## Al⁻ + H channel of DEA to gaseous AlH
B2GP-PLYP-D3(BJ)//ωB97X-D3(BJ) results
remark: not checked against measurements
minimum energy thermochemically required for the reaction at 0 K: 2.66 eV

## OH-terminated amorphous Al₂O₃ (7.2 OH nm⁻²), full inhibitor layer of imidazole (bound by imidazole → imidazole*), lateral cell area 1.11 nm², 1.8 molecules per square nanometre
r2SCAN+rVV10 results
remark: this method missed its lab check on layers' densities and losses; one more molecule would fit; one patch of a glass that a learned potential made; the slab has a lower form
layer-averaged reaction energy per molecule: -1.31 eV
ΔE_rxn for re-adsorbing the most weakly bound molecule: -1.12 eV

## gaseous IrH(chd)⁻, doublet, anion of: (1,3-cyclohexadiene)hydridoiridium
ωB97X-D3(BJ) results
zero-point energy: 3.500 eV

## ferroelectric LiTaO₃, Al replacing Ta
HSE06 results
remark: a charge may not be stable; the host's gap is unsure
(2+/3+) triple donor level above the valence band: 1.11 eV
(2+/3+) triple donor level below the conduction band: 4.37 eV
(+/2+) double donor level above the valence band: 1.31 eV
(+/2+) double donor level below the conduction band: 4.18 eV

## low quartz (SiO₂), Cr replacing Si, charge +1, spin 1/2, about C2 symmetry, nucleus: Si with 4 O at 1.59 to 1.67 Å, 3.17 Å from the atom with the most spin, mean of 2 alike
PBEsol on HSE06 geometries results
∫(ρ↑ − ρ↓) dV over the atom's Voronoi cell: 0.004 electrons

## the L12 Al3Sc(111) / 27.7 O atoms per nm² / L12 Al3Sc(111) junction, listed from the bottom up, close-packed rows parallel, the two leads aligned
PBEsol + Landauer transport results
remark: the same calculation in r2SCAN missed its lab check on sharp joins of pure metals; an idealized interface; tunneling, so only an order of magnitude; a lower structure may exist
area-specific resistance: 209 fΩ m²
⟨R⟩, average electron reflection probability: 99.1 %
conductance per area from the Landauer formula: 0.004754 ×10¹⁵ S/m²

## a single Mo adatom on Cu(110) under 3% of biaxial tension
transition-state theory on r2SCAN+rVV10 results
remark: not checked against measurements; the adatom is metastable, as it's lower once it enters or rearranges the surface; only a scale, as the barrier is under 3 kT
per-path rate constant for hopping in the lowest-barrier direction at 400 °C: 1.2e+11 s⁻¹

## aqueous [TaO(C2H4NO2)2(OH)(H2O)], pentagonal bipyramidal, singlet, ligand bound by 2 amine N and 2 carboxyl O; ligand, in any protonation state: glycinate
ωB97M-V/SMD//B3LYP-D4 with 12 explicit outer waters results
summed IAO partial charge of the outer waters: -0.10 e